## clean TiN(100), C atom (bonded to 3 H and C; 2.8 Å above the adsorbate-free surface's top heavy atom; one of 2 alike) of intact adsorbed tBuCOOH, areal coverage of 0.86 per square nanometer
PBEsol ΔSCF on r2SCAN+rVV10 geometries results
remark: its lab check passed, but had no case like this; at best metastable, as a reacted form is lower; the hole is probably overscreened in this small cell
binding energy E_b of the carbon 1s level with respect to the Fermi energy after calibration to one experimental line: 285.71 eV

## adsorbate-free Ru(0001), C atom (bonded to 2 H and 2 C; one of 2 alike) of intact adsorbed tricarbonyl(1,3-cyclohexadiene)ruthenium, areal coverage of 0.99 per square nanometer
PBEsol ΔSCF on r2SCAN+rVV10 geometries results
remark: its lab check passed, but had no case like this; at best metastable, as a reacted form is lower; a charge-transfer final state, so the main line may lie higher
binding energy E_b of the carbon 1s level with respect to the Fermi energy after calibration to one experimental line: 284.73 eV

## hydroxylated monoclinic HfO2(-111), with 2.3 terminal OH and 2.3 bridging OH per nm², C atom (in C8H13HfO; bonded to 3 C and Hf) of the adsorbed product of the step O-H* + Hf(MeCp)2Me(OMe) → O-Hf(MeCp)Me(OMe)* + MeCpH, coverage 0.76 per nm²
PBEsol ΔSCF on r2SCAN+rVV10 geometries results
remark: its lab check passed, but had no case like this; the product may have lower forms
C 1s binding energy (referenced to the vacuum level of the adsorbate-free surface, calibrated to one measured line): 289.89 eV

## bare Ir(111), C atom (bonded to 3 H and Si; one of 3 alike) of intact adsorbed SiMe3(OMe), coverage 0.98 per nm²
PBEsol ΔSCF on r2SCAN+rVV10 geometries results
remark: its lab check passed, but had no case like this
binding energy E_b of the carbon 1s level with respect to the Fermi energy after calibration to one experimental line: 283.49 eV

## bare W(110), C atom (bonded to H, N and C, and to 2 W of the surface) of intact adsorbed pyridine, coverage 0.88 per nm²
PBEsol ΔSCF on r2SCAN+rVV10 geometries results
remark: its lab check passed, but had no case like this
binding energy E_b of the carbon 1s level with respect to the Fermi energy after calibration to one experimental line: 285.35 eV

## p(2×1)-O/Mo(110) (0.5 ML, threefold hollow), C atom (in C5HF6O2; bonded to H and 2 C) of reacted hexafluoroacetylacetone (enol) (split into C5HF6O2 (on Mo) and H (on O)), areal coverage of 0.89 per square nanometer
RPBE ΔSCF on r2SCAN+rVV10 geometries results
remark: its lab check passed, but had no case like this; other products may be lower
binding energy E_b of the carbon 1s level with respect to the Fermi energy after calibration to one experimental line: 284.14 eV

## α-cristobalite SiO2(101) surface with 4.9 single silanol groups per nm², C atom (in C12H33N4Ti; bonded to 3 H and C; one of 4 alike) of reacted Ti(NEtMe)4 (turned into C12H33N4Ti (with H from the slab, on O)), areal coverage of 0.61 per square nanometer
r2SCAN ΔSCF on r2SCAN+rVV10 geometries results
remark: its lab check passed, but had no case like this; other products may be lower
C 1s binding energy (referenced to the vacuum level of the adsorbate-free surface, calibrated to one measured line): 290.13 eV

## clean RuAl(110), C atom (bonded to H and 2 C, and to Ru of the surface) of intact adsorbed Ru(EtCp)2, areal coverage of 1.00 per square nanometer
r2SCAN ΔSCF on r2SCAN+rVV10 geometries results
remark: its lab check passed, but had no case like this; partly dissociated, with a bond stretched by over 18%; at best metastable, as a reacted form is lower
binding energy E_b of the carbon 1s level with respect to the Fermi energy after calibration to one experimental line: 284.42 eV

## pristine (0001) facet of α-phase Al2O3, C atom (in C5H5; bonded to H and 2 C, and to Al of the surface) of reacted ZrCp(NMe2)3 (split into C6H18N3Zr (on Al and O) and C5H5 (on Al)), areal coverage of 0.73 per square nanometer
HSE06 ΔSCF on r2SCAN+rVV10 geometries results
remark: its lab check passed, but had no case like this; other products may be lower
C 1s binding energy (referenced to the vacuum level of the adsorbate-free surface, calibrated to one measured line): 288.24 eV

## hydroxylated (0001) surface of wurtzite ZnO with 5.6 bridging OH groups per nm², C atom (in C2H6In; bonded to 3 H and In; one of 2 alike) of reacted InMe3 (split into C2H6In (on O) and CH3 (on Zn)), areal coverage of 0.92 per square nanometer
PBEsol ΔSCF on r2SCAN+rVV10 geometries results
remark: its lab check passed, but had no case like this; the slab has an unscreened polarization field; the slab's own field lowers the top's lines by roughly 0.2 eV against the substrate's; other products may be lower
C 1s binding energy (referenced to the vacuum level of the adsorbate-free surface, calibrated to one measured line): 287.04 eV

## β-Si3N4(0001) termination carrying 6.0 NH2 + 6.0 NH per nm², C atom (in C4H12NSi; bonded to 2 H, N and C; one of 2 alike) of the adsorbed product of the step N-H* + SiH2(NEt2)2 → N-SiH2(NEt2)* + HNEt2, areal coverage of 0.67 per square nanometer
HSE06 ΔSCF on r2SCAN+rVV10 geometries results
remark: its lab check passed, but had no case like this; the product may have lower forms
C 1s binding energy (referenced to the vacuum level of the adsorbate-free surface, calibrated to one measured line): 289.99 eV

## amorphous InGaZnO4 bearing 6.9 OH groups per square nanometer, C atom (in a molecule with no bond to the surface; bonded to 3 H and N; one of 2 alike) of intact adsorbed SiMe3(NMe2), areal coverage of 0.86 per square nanometer
r2SCAN ΔSCF on r2SCAN+rVV10 geometries results
remark: its lab check passed, but had no case like this; one small patch, and a learned potential made the glass; the surface is metastable, as it has a lower form
C 1s binding energy (referenced to the vacuum level of the adsorbate-free surface, calibrated to one measured line): 290.54 eV

## ZrO2(-111) (monoclinic, clean surface), C atom (bonded to 2 H, N and C, and to Zr of the surface) of intact adsorbed Hf(NEtMe)4, areal coverage of 0.75 per square nanometer
PBEsol ΔSCF on r2SCAN+rVV10 geometries results
remark: its lab check passed, but had no case like this
C 1s binding energy (referenced to the vacuum level of the adsorbate-free surface, calibrated to one measured line): 290.68 eV

## adsorbate-free Cu(111), C atom (in CH3; bonded to 3 H, and to 3 Cu of the surface) of reacted (3-dimethylaminopropyl)dimethylindium (split into C6H15InN (on Cu) and CH3 (on Cu)), areal coverage of 1.14 per square nanometer
PBEsol ΔSCF on r2SCAN+rVV10 geometries results
remark: its lab check passed, but had no case like this; other products may be lower
binding energy E_b of the carbon 1s level with respect to the Fermi energy after calibration to one experimental line: 283.85 eV

## gaseous bis(hexafluoroacetylacetonato)palladium (Pd(hfac)2), C atom (bonded to 3 F and C; one of 4 alike), isolated molecule
RPBE ΔSCF on r2SCAN+rVV10 geometries results
remark: its lab check passed, but lacked some of these elements
vacuum-referenced C 1s core-level binding energy calibrated against one experimental peak: 298.19 eV
E_B(C 1s) − E_B(C 1s of C bonded to 4 H in gas-phase CH4): 7.35 eV

## (2×1)-reconstructed Ge(100) surface with each dimer atom capped by one H, C atom (in C3H9Si; bonded to 3 H and Si; one of 3 alike) of the adsorbed product of the step Ge-H* + SiMe3(NMe2) → Ge-SiMe3* + HNMe2, areal coverage of 0.78 per square nanometer
HSE06 ΔSCF on r2SCAN+rVV10 geometries results
remark: its lab check passed, but had no case like this; the product may have lower forms
C 1s binding energy (referenced to the vacuum level of the adsorbate-free surface, calibrated to one measured line): 288.83 eV